At the RPBE level, a single Mo adatom on Co-substituted Ru(0001) (Co in 1/4 of the top layer) (remark: not checked against measurements; the added element's arrangement is assumed) shows a ΔE_hop, easy direction of 0.626 eV. According to RPBE, an individual molybdenum adatom on a two-monolayer pseudomorphic zinc film on Cu(111) (remark: not checked against measurements; the adatom is metastable, as it's lower once it enters or rearranges the surface; functionals disagree on its spin; the added element's arrangement is assumed) has a ΔE_hop, easy direction of 0.517 eV. According to r²SCAN+rVV10, a single F adatom on the Co(0001) surface (remark: this method missed its lab check on barriers) has a ΔE_hop, easy direction of 0.290 eV. At the DFT-PBEsol level, a single Ru adatom on W(110) with Mg in a quarter of its top layer (remark: not checked against measurements; the added element's arrangement is assumed) shows a ΔE_hop, easy direction of 2.111 eV and an activation barrier for atomic exchange between the adatom and the surface layer of 1.997 eV. According to DFT-PBEsol, a single Ru adatom on Mn-substituted Mo(110) (Mn in 1/4 of the top layer) (remark: not checked against measurements; a lower route may have been missed; the added element's arrangement is assumed) has a ΔE_hop, easy direction of 0.813 eV.